compound & space group & theory & reflectance (450 nm) [%] & reflectance (550 nm) [%] & reflectance (633 nm) [%] & reflectance (650 nm) [%] \\
\hline
tetragonal uranium oxytelluride (UOTe) & No. 129 & r2SCAN meta-GGA & 34 & 36 & 37 & 37 \\
orthorhombic Sr$_3$PdP$_4$ & No. 71 & r2SCAN meta-GGA & 27 & 30 & 34 & 36 \\